Simulation summary

amorphous mixed oxide of indium, gallium and zinc in the atomic proportions 3:1:1, O atom (bonded to 3 In and 1 Zn; 3.98 Å from the defect) at interstitial H (charge +1; as a hydroxyl; nearest metals Zn at 2.4 Å, In at 2.6 Å, In at 2.7 Å, In at 2.8 Å and In at 3.4 Å) by r2SCAN (remark: not checked against measurements; a learned potential made the glass; without the cell's charged background, about 0.2 eV higher per unit of positive charge; with the core hole its sign may differ) → initial-state O 1s binding-energy shift (relative to its element's mean in the defect-free film) 0.33 eV, initial-state O 1s binding-energy shift (relative to the same atom without the defect) 0.17 eV
gas-phase ligand-exchange reaction SiH2(OCH3)2 + BH3 → SiH3OCH3 + BH2OCH3 by CCSD(T)//ωB97X-D3(BJ) (remark: not checked against measurements) → activation enthalpy at 298 K (from separated reactants, singlet path) -7.6 kJ/mol
the gas-phase ligand exchange Pt(MeCp)(CH3)3 + TiCl4 → Pt(MeCp)(CH3)2Cl + Ti(CH3)Cl3 by ωB97X-D3(BJ) → Pt-C distance (reacting bond in the first reactant) 2.05 Å, Pt-C Mayer bond order (reacting bond in the first reactant) 0.95, Hirshfeld charge on the Pt in the first reactant 0.49 e, Ti-Cl distance (reacting bond in the second reactant) 2.16 Å, Ti-Cl Mayer bond order (reacting bond in the second reactant) 1.20, Hirshfeld charge on the Ti in the second reactant 0.42 e
amorphous mixed oxide of indium, gallium and zinc in the atomic proportions 3:2:1, In atom (bonded to 6 O; 2.74 Å from the defect) at an O vacancy holding two H (charge +2; as one H on metal and a hydroxyl; the missing O was bonded to 1 In, 1 Ga and 1 Zn; nearest metals Zn at 1.9 Å, Ga at 1.9 Å, In at 2.3 Å, Ga at 3.3 Å and In at 3.7 Å) by r2SCAN (remark: not checked against measurements; a learned potential made the glass; without the cell's charged background, about 0.2 eV higher per unit of positive charge; with the core hole its sign may differ) → initial-state In 1s binding-energy shift (relative to its element's mean in the defect-free film) 0.09 eV, initial-state In 1s binding-energy shift (relative to the same atom without the defect) -0.06 eV
ZnO, substitutional Ir on the Zn site (Ir(Zn)), charge +1, spin 1, about Cs symmetry, nucleus: Ir with 5 O at 2.01 to 2.14 Å, part of the defect and with the most spin by HSE06 (remark: transition-metal guests' couplings missed their lab check; much of the isotropic part may be the PAW potential's error; the PAW potential made test molecules' isotropic parts too large; the orbital term is left out, and may be large; the isotropic part lacks core polarization; in a test radical the isotropic part was over 25% off the all-electron value) → principal ¹⁹³Ir hyperfine value (smallest in size) -20.3 MHz, principal ¹⁹³Ir hyperfine value (middle in size) -27.3 MHz, principal ¹⁹³Ir hyperfine value (largest in size) -89.4 MHz
shorted capacitor of polar (Pca21) Hf0.5Zr0.5O2 (001) on Ti-ended TiN(111) and under Mo(110), 8 cation planes thick, ordered alloy, rock-salt TiN and bcc Mo strained to fit the film, abrupt single-domain model, polarization counted from cubic fluorite, polarized away from the top interface by r²SCAN+rVV10 (remark: not checked against measurements; the film became distorted at an interface) → out-of-plane electric field in the film (negative if it opposes the polarization) -6.3 MV/cm
SiO2(101) (α-cristobalite, 4.9 single silanols/nm²), reaction O-H* + Si2Cl6 + NH3 → O-Si(SiCl3)Cl2* + NH3·HCl (first ligand exchange; SiCl3 = trichlorosilyl), in-plane supercell area of 1.63 nm² by HSE06-D3(BJ)//r²SCAN+rVV10 (remark: not checked against measurements) → co-adsorption energy of both molecules before reaction (negative if bound) -1.50 eV
amorphous ZrF4, reaction Zr(CO)2* + 4 F* → Zr vacancy + ZrF4(CO)2(g) at a top Zr atom (originally bonded to 6 F), 1.39 nm² cell by r²SCAN+rVV10 (remark: not checked against measurements; one site of one small amorphous model) → desorption energy of the etch product 3.13 eV
the reaction Ti(CH3)* + H* → Ti* + CH4* on Si/Ti-terminated C54-TiSi2(131) (axes a < b < c) by r²SCAN+rVV10//rev-vdW-DF2 (remark: this method puts whole depositions too far uphill) → reaction energy (each species adsorbed separately) 0.13 eV
ZnTe (F-43m) with Li on 6.25% of the Zn sites (1.1×10²¹ cm⁻³), periodic array of neutral dopants, at the undoped r2SCAN+rVV10 lattice, no spin-orbit coupling by r2SCAN (remark: not checked against measurements) → Fermi level below the valence band edge (undoped host with as many holes in jellium) 0.250 eV
Al7ScN8 (space group Cm), P interstitial (P(i)), ordered phase of the alloy by HSE06 (remark: a lower state may be missing; the guest may have taken a host atom's site; this method missed its lab check) → highest stable charge 5 e
initially bare diamond(100), with symmetric dimers (2×1), after adsorbing 11.9 Cl per nm², removal of one surface atom as CCl2(g), 1.01 nm² cell by r²SCAN+rVV10 (remark: not checked against measurements; an upper bound; r2SCAN+rVV10's magnetism here may be an artefact) → removal energy (at the easiest site found, with any ligands taken from the surface) 5.19 eV
amorphous indium gallium oxide with an atomic In:Ga ratio of 1:1, Ga atom (bonded to 4 O; to 5 O without the defect; 3.35 Å from the defect) at interstitial H (charge -1; as H on metal; nearest metals In at 1.8 Å, In at 2.1 Å, In at 3.1 Å, Ga at 3.3 Å and Ga at 3.3 Å) by LAK on r²SCAN geometries (remark: such values missed their lab check; a learned potential made the glass; usually not the lowest form at this charge; includes a lasting rearrangement of the glass) → quadrupole coupling C_Q of ⁷¹Ga -15.3 MHz
bare c(4×4)β-reconstructed AlAs(001) surface, reaction Ga(C2H5)3(g) → Ga(C2H5)2* + C2H5* (dissociative adsorption) at the two atoms of one dimer (bare As and bare As), for the centre dimer of a block in a cell of 1.28 nm² by r²SCAN+rVV10 (remark: not checked against measurements) → adsorption energy before reaction (negative if bound) -0.82 eV, reaction energy (from the separated reactants to the product, at the best site found) -1.67 eV
Ge, B–vacancy pair (Vac(Ge)–B(Ge)), spin magnetic moments of 0 and 1 μB in charge states -1 and -2, respectively by HISS (remark: the spin is unsure; the pair isn't bound at some charges) → mass-weighted displacement ΔQ between the charge states (-1/-2) 2.94 amu^½ Å, largest displacement of an atom between the charge states (-1/-2) 0.14 Å
a C dangling bond (backed by three C) near the interface of SiO2 on diamond(111), 0.9 Å into the diamond from interface 2 by HSE06 (remark: one site in one model; this method failed its lab check on Si and SiC) → transition level above valence band of diamond (+1/0) 0.00 eV, transition level above valence band of diamond (0/-1) 3.20 eV
elementary step SiHF2* → SiF2* + H* on the Si-terminated (210) surface of HfSi (cell with b < c < a) by optB88-vdW//rev-vdW-DF2 (remark: not checked against measurements) → reaction energy (each species adsorbed separately) 0.15 eV
carbon substituted for silicon near the interface of SiO2 with the (11-20) face of 4H-SiC, site coordinated to 4 C in the 4H-SiC layer, at a distance of 6.8 Å from interface 1 by HSE06 (remark: one site in one model) → net spin moment (charge state 0) 0.00 μB, length of the C atom's shortest bond, to C (charge state 0) 1.652 Å, intrinsic atomic orbital (IAO) charge of the C atom (charge state 0) 0.09 e
decomposition of adsorbed Al(N(CH3)2)Cl to adsorbed AlCl and N(CH3)2 on the Al/Ru termination of RuAl(110) by harmonic transition-state theory on r²SCAN+rVV10//rev-vdW-DF2 (remark: the same calculation in rev-vdW-DF2 missed its lab check on barriers; the slab's lower magnetic state isn't used) → log10 of the forward rate constant in s⁻¹ (200 °C) 7.8, log10 of the forward rate constant in s⁻¹ (300 °C) 8.6, log10 of the forward rate constant in s⁻¹ (400 °C) 9.1, log10 of the backward rate constant in s⁻¹ (300 °C, per site at unit coverages) 10.8
aqueous reaction of water with the WO3 model cluster WO2(OH)-OWO2OH that breaks the W–O bond, no further explicit waters, etchant at 1 mol/L, hydrolysis by LC-ωPBE-D3(BJ)/SMD//B3LYP-D4 (remark: this method missed its lab check; includes the metal's uptake of water; the metal may hold too few waters; forms with a further bridge, which can be much lower, were left out) → Gibbs energy of the reactant complex relative to the separated reactants (25 °C) 1.5 kJ/mol, Gibbs energy of the transition state relative to the separated reactants (W-O breaks, 25 °C) 27.8 kJ/mol, Gibbs energy of the product complex relative to the separated reactants (25 °C) 24.7 kJ/mol
β-Si3N4(0001) with 6.0 NH2/nm² and 6.0 NH/nm², band of the rock of NH2 bonded to Si (mixed with the Si-N stretch of NH2 bonded to Si; one mode per cell) at the reacting site after the step N-MoCl4* + NH3 → N-MoCl3(NH2)* + HCl (earlier: MoCl5 binds at N-H and loses Cl as HCl; one surface proton had also moved), in-plane cell area of 1.5 nm² by rev-vdW-DF2 (remark: not checked against measurements; the product may have lower forms) → infrared intensity (per cell, field normal to the surface) 14 km/mol
GaP (space group F-43m), O on P's site at the P core of the Lomer edge dislocation, Burgers vector 1/2⟨110⟩, line along ⟨110⟩, glide plane (001), core structure: 5/7 ring, one defect per 15.4 Å of line by dielectric-dependent r²SCAN hybrid on r²SCAN geometries (remark: the same calculation in r2SCAN missed its lab check in Si; includes the potential of a charged line, which depends on the cell; the crystal between the cell's cores is strongly sheared) → binding energy to the dislocation (positive if they attract, Fermi level at mid-gap, charge -1 at the core and +1 in the bulk) 1.77 eV
amorphous HfO2 with 6.7 OH per nm², surface Hf atom (bonded to 5 O, and to O of the adsorbate; 2.9 Å below the adsorbate-free surface's top heavy atom) beside intact adsorbed Ti(OMe)4, coverage 0.84 per nm² by r²SCAN ΔSCF on r²SCAN+rVV10 geometries (remark: its lab check passed, but had no case like this; one small patch, and a learned potential made the glass; a bond of the surface opens; less sure for a transition metal in a compound) → core-level Hf 4f7/2 binding-energy shift (relative to the substrate's own line) 0.29 eV, initial-state part of the Hf 4f7/2 shift (relative to the substrate's own line) 0.19 eV, final-state (screening) part of the Hf 4f7/2 shift (relative to the substrate's own line) 0.10 eV
Ta (space group Im-3m), Rh(i) migration by r2SCAN (remark: this method missed its lab check) → energy of the highest saddle above the substitutional guest 4.10 eV
bare, unpassivated (10-10) AlN, surface N atom (bonded to 3 Al, and to Ti of the adsorbate; 0.2 Å above the adsorbate-free surface's top heavy atom) beside the adsorbed product of the step Ti(NMe2)4 → Ti(NMe2)3* + NMe2*, areal coverage of 1.08 per square nanometer by PBEsol ΔSCF on r²SCAN+rVV10 geometries (remark: its lab check passed, but had no case like this; the product may have lower forms) → core-level N 1s binding energy (from the vacuum level of the adsorbate-free surface, calibrated to one measured line) 401.64 eV, core-level N 1s binding-energy shift (relative to the substrate's own line) 0.29 eV
HfO2/Si(001) stack, O vacancy (charge 0; 1.0 Å into the amorphous HfO2 from the interface; nearest its centre are Si at 1.3 Å, Hf at 1.9 Å and O at 2.3 Å) in a stack by PBEsol on HSE06 geometries (remark: atoms' shifts narrowly missed their lab check; one small model of the interface) → initial-state O 1s binding-energy shift caused by the defect (mean over 2 atoms 3.1 Å from the defect's centre) 0.05 eV, initial-state Si 2p binding-energy shift caused by the defect (one atom 3.2 Å from the defect's centre) 0.01 eV, initial-state O 1s binding-energy shift caused by the defect (one atom 3.2 Å from the defect's centre) 0.03 eV, initial-state O 1s binding-energy shift caused by the defect (one atom 3.3 Å from the defect's centre) 0.02 eV, initial-state Si 2p binding-energy shift caused by the defect (one atom 3.3 Å from the defect's centre) -0.02 eV, initial-state Hf 4f binding-energy shift caused by the defect (one atom 3.7 Å from the defect's centre) -0.01 eV
gas-phase dissociative electron attachment e⁻ + GaCl2(NMe3) → GaCl(NMe3)⁻ + Cl by CCSD(T)//ωB97X-D3(BJ) (remark: not checked against measurements) → thermochemical threshold energy at 0 K 2.79 eV
amorphous indium zinc oxide with an atomic In:Zn ratio of 1:3, O atom (neighbours Zn at 1.92 Å (which has 3 O), Zn at 2.01 Å (4 O), Zn at 2.05 Å (4 O), Zn at 2.07 Å (6 O); 2.24 Å from the defect) at an O vacancy with one H 3.2 Å away (charge -1; as H on metal; the missing O was bonded to 4 Zn; the metals nearest to the vacant site are Zn at 1.5 Å, Zn at 1.6 Å, Zn at 2.0 Å, Zn at 2.7 Å and Zn at 3.2 Å) by HSE06 on r²SCAN geometries (remark: such values missed their lab check; a learned potential made the glass; it may ionize in a larger cell; metals trap two of the electrons, and in HSE06 such forms are almost never as stable as charge +1) → quadrupole coupling C_Q of ¹⁷O -2.87 MHz, field-gradient asymmetry η 0.84
a single Co adatom on Al(111) with In in a quarter of its top layer by transition-state theory on r²SCAN+rVV10 (remark: not checked against measurements; the adatom is metastable, as it's lower once it enters or rearranges the surface; functionals disagree on its spin; the added element's arrangement is assumed; the prefactor is assumed, and may be tenfold off) → rate per path of exchange with a surface atom (25 °C) 240 s⁻¹, rate per path of exchange with a surface atom (100 °C) 27000 s⁻¹, rate per path of exchange with a surface atom (250 °C) 5.7e+06 s⁻¹, rate per path of exchange with a surface atom (400 °C) 1.1e+08 s⁻¹
Si0.5Ge0.5(100)-(2×1), with one H on each dimer atom, etch step (*Ge)2(*SiH)Ge• + NF3(g) → (*Ge)2(*SiH)GeF + NF2(g) (the dangling bond taking F from NF3), 1.22 nm² cell by transition-state theory on RPBE//r²SCAN+rVV10 (remark: r2SCAN+rVV10 missed its lab check on barriers; one random arrangement of the alloy; semilocal DFT tends to lower or remove radicals' barriers) → log10 of the rate of crossing the barrier in s⁻¹ (from the gas at 1 Torr, per free site, 25 °C) -0.2, log10 of the rate of crossing the barrier in s⁻¹ (from the gas at 1 Torr, per free site, 250 °C) 1.3, log10 of the rate of crossing the barrier in s⁻¹ (from the gas at 1 Torr, per free site, 600 °C) 2.3
Au (space group Fm-3m), Ni on Au's site at the 1/2⟨110⟩ 60° dislocation, b = 1/2⟨110⟩, line direction ⟨110⟩, slip plane (111), defect spacing of 8.7 Å along the line by r²SCAN on PBEsol geometries (remark: this method missed its lab check in other metals) → binding energy to the dislocation (positive if they attract) 0.12 eV
bilayer of WSiGeN4 (N-Si-N-W-N-Ge-N from the bottom) in AbBcBbA BaAcAaB stacking, atomic planes listed from the bottom, A/B/C for anions and a/b/c for cations by r²SCAN+rVV10 (remark: not checked against measurements) → valence band maximum relative to the vacuum above (at Γ) -5.549 eV, share of the valence band maximum on layer 1 from the bottom 2 %, share of the valence band maximum on layer 2 from the bottom 98 %, conduction band minimum relative to the vacuum above (at K) -4.319 eV, share of the conduction band minimum on layer 1 from the bottom 100 %, share of the conduction band minimum on layer 2 from the bottom 0.00 %